crystal  symmetry  case  method  remark  result
c-[CH$_{2}$CH$_{2}$CHCHCH$_{2}$CHCHCH]* + O* → c-[CCHCH$_{2}$CH$_{2}$CHCHCH$_{2}$CH]* + OH* on Pt(111)  -  -  optB88-vdW//rev-vdW-DF2  not checked against measurements  reaction energy (each species adsorbed separately) 0.14 eV
wurtzite GaN  P63mc  Sn on Ga's site next to a vacancy of Ga, in its lowest form at each charge  HSE06  not checked against measurements  lowest principal value of the elastic dipole (positive if it expands the crystal) (charge -1, Fermi level at the valence band top) 8.3 eV; middle principal value of the elastic dipole (positive if it expands the crystal) (charge -1, Fermi level at the valence band top) 10.1 eV; highest principal value of the elastic dipole (positive if it expands the crystal) (charge -1, Fermi level at the valence band top) 12.6 eV
4H-SiC  -  Ir in an interstitial position, 4H polytype, charge +2, spin 1/2, about Cs symmetry, nucleus: Si with 4 C at 1.76 to 2.04 Å and 1 Ir at 2.18 Å, 2.18 Å from the atom with the most spin  HSE06  this charge is never the stable one; sensitive to the k-mesh; the isotropic part lacks core polarization  principal ²⁹Si hyperfine value (smallest in size) 0.83 MHz; principal ²⁹Si hyperfine value (middle in size) 1.66 MHz; principal ²⁹Si hyperfine value (largest in size) -18.8 MHz
AlN  -  C replacing Al, total spin moment of 1 μB in the -2 charge state and 0 μB in the -3 charge state, with a metastable structure in the -3 charge state  HSE06  it has rearranged away from the named sites; one charge is never the lowest (negative U)  mass-weighted displacement ΔQ between the charge states (-2/-3) 6.63 amu^½ Å; largest displacement of an atom between the charge states (-2/-3) 1.37 Å
hydroxylated ($\bar{1}$11) face of monoclinic-phase ZrO$_{2}$ bearing 4.5 bridging OH groups per square nanometer  -  C atom (in C6H17HfN2O; bonded to 3 H and N; one of 2 alike) of the adsorbed product of the step O-Hf(NEtMe)3* + H2O → O-Hf(NEtMe)2(OH)* + HNEtMe (earlier: Hf(NEtMe)4 binds at O-H and loses NEtMe as HNEtMe), adsorption density 0.75 nm⁻²  r²SCAN ΔSCF on r²SCAN+rVV10 geometries  not checked against measurements; the product may have lower forms  core-level C 1s binding-energy shift (relative to C bonded to 3 H and N in gaseous Hf(NEtMe)4, a mean over 4 such atoms) -0.39 eV; initial-state part of the C 1s shift (relative to C bonded to 3 H and N in gaseous Hf(NEtMe)4, a mean over 4 such atoms) 0.25 eV; final-state (screening) part of the C 1s shift (relative to C bonded to 3 H and N in gaseous Hf(NEtMe)4, a mean over 4 such atoms) -0.64 eV
interstitial H near the interface of HfO2 on Ge(001)  -  2.3 Å into the Ge from interface 2, the lower (001) face of Ge against HfO2, bonded to 2 Ge at charge +1, bonded to 1 Ge at charge -1  HISS  one site in one model; one charge is only metastable; its depth differs with its charge; the same calculation in HSE06 missed its lab check  transition level above valence band of Ge (+1/-1) -0.08 eV; transition level above valence band of Ge (0/-1) -0.75 eV
the reaction cyclo[CCH(O)CH2CH2CHCHCH2CH2]* → cyclo[CCH(O)CH2CH2CCHCH2CH2]* + H* on Rh(100)  -  -  rev-vdW-DF2  not checked against measurements  reaction energy (each species adsorbed separately) -0.31 eV
the reaction HBr* → Br* + H* on Si-terminated HfSi(210) (axes b < c < a)  -  -  RPBE//rev-vdW-DF2  not checked against measurements  reaction energy (each species adsorbed separately) -1.39 eV
surface reaction Ta(NH$_{2}$)(HI)I$_{4}$* → Ta(NH$_{2}$)I$_{4}$* + HI* on the N termination of ε-phase TaN(10$\bar{1}$1)  -  -  rev-vdW-DF2  further bonds break past the saddle  Ta-I distance in the transition state (breaking bond) 2.89 Å; magnitude of the transition state's imaginary frequency (rigid slab) 30 cm-1; net Bader charge on the adsorbate in the transition state -0.97 e; zero-point correction to the forward barrier -0.02 eV
Ge(100)-(2×1), with one SH and one H on each dimer, and every SH on the same side of the row  -  etch step (*Ge)2(*GeH)Ge(SH) + HCl(g) → (*Ge)2(*GeH)GeCl + H2S(g) (HCl replacing SH), at the Ge that starts bonded to S at 2.27, Ge at 2.45, Ge at 2.46 and Ge at 2.51 Å, whose 2.27 Å bond breaks, 1.28 nm² cell  rev-vdW-DF2//r²SCAN+rVV10  not checked against measurements  adsorption energy before reaction (negative if bound) -0.37 eV; reaction energy (from the separated reactants to the separated products) -0.16 eV; reaction energy (from the separated reactants to the adsorbed products, before desorption) -0.37 eV; desorption energy of the gaseous product 0.21 eV
Mn diffusion along the coincidence interface of Rh(111) with β-Si3N4(0001)  -  matched at 25:3 surface cells, rotated by 30°, Si3N4 strained by 2% and 2%  RPBE  the same calculation in r2SCAN missed its lab check; an idealized interface  activation energy including any defect formation (along [-101]) 2.57 eV; activation energy including any defect formation (along [1-21]) 2.57 eV; activation energy in the easiest direction minus the bulk's -0.76 eV; activation energy in the easiest direction minus the bulk's, plus the segregation energy -1.09 eV
BH$_{3}$* on Br-precovered Mo(321), 7.2 Br nm⁻²  -  slab area 1.11 × 10⁻¹⁴ cm² per cell  r²SCAN+rVV10//rev-vdW-DF2  the same calculation in rev-vdW-DF2 missed its lab check on clean surfaces  adsorption energy (negative if bound) -2.64 eV; change in adsorption energy from the clean surface (positive if weaker) 0.48 eV
Mo(CO)6* on Si-terminated Mo5Si3(110)  -  -  optB88-vdW//rev-vdW-DF2  the same calculation in rev-vdW-DF2 missed its lab check  adsorption energy (negative if bound) -0.50 eV; formation energy (against Mo(s), CH4(g), H2O(g) and H2(g)) 10.23 eV
transition state 2 of the SiF$_{3}$-OSi(OH)$_{3}$ + OH⁻ reaction in aqueous solution (Si–O scission, cluster model of SiO$_{2}$)  -  1 further explicit water, etchant at 1 mol/L, associative path; at this point: Si-O forms  ωB97M-V/SMD//B3LYP-D4  -  Si-O Wiberg bond order (bond to the leaving group) 0.64; intrinsic atomic orbital charge on the central Si 1.98 e; intrinsic atomic orbital charge on the leaving O -1.04 e; Si-O Wiberg bond order (forming bond) 0.07
O impurity at the Sigma 3 (111) symmetric tilt boundary about [1$\bar{1}$0] in bcc Ta  -  area per solute atom of 0.76 nm²  RPBE  only its sign in r2SCAN was checked against measurements  Rice-Wang change in the work of separation per solute atom (negative if embrittling) (solute at its most stable site on either fracture surface) -0.84 eV
surface-hydroxylated α-Al$_{2}$O$_{3}$(0001) with bridge-bonded OH at an areal density of 15.3 nm⁻²  -  band of the antisymmetric Mo-Cl stretch of Cl bonded to Mo (2 modes per cell) at the reacting site before the step O-MoCl4* + H2O → O-MoCl3(OH)* + HCl (earlier: MoCl5 binds at O-H and loses Cl as HCl), computational cell 1.4 nm² in area  PBEsol  such values missed their lab check in r2SCAN+rVV10; less sure, as it couples to atoms that were held  harmonic wavenumber (intensity-weighted mean) 382 cm-1